Calculated properties

PBEsol gives the point defect V<sub>Nb</sub><sup>0</sup> in orthorhombic TaNb<sub>2</sub>Mo<sub>2</sub>Si<sub>10</sub> in Fmmm (supercell size: 45 atoms, reference: pure elements) a formation energy of 4.43 eV.
PBEsol gives the (10-10) surface of InSbTe2 in R-3m (7.7 Å film) a mean distance to the nearest neighbour of 2.945 Å, a distance between the film's outermost nuclei of 6.693 Å and a shortest distance between two atoms of 2.807 Å.
rVV10 predicts that an atomically thin sheet of orthorhombic BiNO<sub>4</sub> in Aem2 (1 layer thick) has an electron affinity of 5.48 eV.
AM05 gives the point defect Mg<sub>Sc</sub> in cubic YScAl<sub>4</sub> in F-43m (site fraction 1/8) a density of states within about 0.4 eV of the Fermi level of 0.547 states/eV per atom.
PBEsol predicts that ScHOSe in P21/m has a mean electron effective mass of 1.16 electron masses.
r2SCAN gives the (010) surface of CsNa2H2F in Immm (9.2 Å film) a surface energy of 0.25 J/m².
r2SCAN+rVV10 gives the point defect Se<sub>Br</sub> (site 1 of 2) in monoclinic Tl<sub>2</sub>ReBr<sub>6</sub> in C2/m (site fraction 1/24) (remark: not the ground state) a substitution energy of 1.54 eV.
HSE06 gives the tetragonal YNb<sub>2</sub>Ru<sub>3</sub> (110) surface in P4/mmm (thickness t = 4.4 Å) (remark: doubtful: it includes the strain energy of another functional's geometry) a surface energy of 1.96 J/m².
r2SCAN+rVV10 gives Fe2Ni3 in C2/m a density of states within about 0.4 eV of the Fermi level of 0.723 states/eV per atom, a spin polarisation near the Fermi level of -62.43 % and a largest spin moment on one atom of 3.037 μB.
DD-r2SCANH predicts that the point defect Au<sub>Si</sub> in ilmenite-type ZnSiO<sub>3</sub> in R-3 (site fraction 1/8) (remark: doubtful) has a calculated widest gap near the Fermi level of 3.527 eV.
r2SCAN-L predicts that an atomically thin sheet of triclinic BiTeSe<sub>4</sub> in P-1 (1 layer thick) has a density of states within about 0.2 eV of the Fermi level of 0.688 states/eV per atom.
rev-vdW-DF2 gives the orthorhombic HfNiP (010) surface in Pnma (thickness t = 5.5 Å) a work function of 4.33 eV.
HSE06 predicts that orthorhombic MoNiP in Pnma (remark: doubtful: it includes the strain energy of another functional's geometry) has a formation energy of -0.57 eV per atom.
HSE06 predicts that orthorhombic Ga<sub>4</sub>Al<sub>3</sub>P<sub>3</sub>As<sub>4</sub> in Imm2 has a calculated widest gap near the Fermi level of 2.012 eV and a calculated gap between filled and empty levels of 2.012 eV.
HSE06 predicts that a (11-20) surface slab of KNaGe<sub>2</sub>As<sub>2</sub> (approximately 8 Å thick, with Li on the outermost Na sites) (remark: doubtful: the cells may differ in a second way, such as a distortion that only some of them made, so their differences needn't come from the stated change) has a calculated band gap of 1.21 eV.
HSE06+D3(BJ) gives an atomically thin sheet of trigonal RhTeBr in P3m1 (2-layer slab) (remark: doubtful) an electron affinity of 3.77 eV.
PBEsol gives the monoclinic TlAuI<sub>6</sub> (100) surface in C2/m (thickness t = 21.6 Å) an electron affinity of 5.32 eV.
r2SCAN+D3(BJ) predicts that the point defect V<sub>Ga</sub><sup>0</sup> (site 1 of 6) in monoclinic Ga<sub>2</sub>TeS in Cm (36-atom supercell) has a mean outward shift of the defect site's first shell of neighbours of 0.123 Å and a largest shift of a host atom of 0.513 Å.
PBEsol gives the (100) surface of Hf7Zr3 in Immm (9.6 Å film) a calculated band gap of 0.00 eV.
PET-OMat-S (machine-learned potential) gives Ti2Ir in I4/mmm a bulk modulus of 173 GPa.
PET-OMAD-S (machine-learned potential) gives tetragonal K<sub>2</sub>ICl in P4/mmm an energy of mixing from KCl and KI in the Fm-3m structure of 46.82 meV/atom.
MACE-MPA-0 (machine-learned potential) predicts that monoclinic HfNbCrN<sub>3</sub> in C2/m (remark: not the ground state) has a bulk modulus of 202 GPa.
N12 gives the point defect Sb<sub>Ni</sub> in rutile-type NiF<sub>2</sub> (site fraction 1/8) (remark: doubtful: the moment doesn't fit the electron count, so bands are partly filled on this k-mesh) a net spin moment of the cell of 1.616 μB and a largest spin moment on one atom of 1.530 μB.
mTASK gives Mg4AgIn5 in P4/mmm a calculated band gap of 0.00 eV.